crystal  functional  remark  electron barrier [eV]  hole barrier [eV]
YIr2/BP(001)  r²SCAN with HSE06 band edges  this method failed its lab check  1.01  0.94
Pm-3m LaPb3(100) on Cmc21 Cs2S3(010)  r²SCAN+rVV10 with HSE06 band edges  this method failed a lab check: a barrier's change between two metals on one substrate  0.50  1.92
V2C(010) [Pbcn] contact on CuGaSe2(101) [I-42d]  r²SCAN+rVV10 with HSE06 band edges  this method failed a lab check: a barrier's change between two metals on one substrate  0.37  0.99
ScAl3 on InGaAs2(001)  r²SCAN with HSE06 band edges  this method failed its lab check  -0.17  0.69